Calculated properties

r2SCAN ΔSCF on r2SCAN+rVV10 geometries run on clean monoclinic HfO2(-111) surface, Cl atom (bonded to Cl, and to Hf of the surface) of intact adsorbed Cl2, adsorbate coverage of 0.76 per nm² (remark: not checked against measurements; at best metastable, as a reacted form is lower) finished: initial-state part of the Cl 2p3/2 shift (relative to Cl bonded to Cl in gaseous Cl2) = 1.04 eV
r2SCAN ΔSCF on r2SCAN+rVV10 geometries run on silanol-terminated SiO2 (α-cristobalite, (101) face) with 4.9 single ≡Si–OH sites per nm², Cl atom (in C6H18ClInSbSi2; bonded to In; accepting an H bond from O) of the adsorbed product of the step O-InCl2* + Sb(SiMe3)3 → O-InCl(Sb(SiMe3)2)* + SiMe3Cl (earlier: InCl3 monomer binds at O-H and loses Cl as HCl), adsorbate coverage of 0.61 per nm² (remark: not checked against measurements; the product may have lower forms) finished: initial-state part of the Cl 2p3/2 shift (relative to Cl bonded to In in gaseous InCl3) = -0.62 eV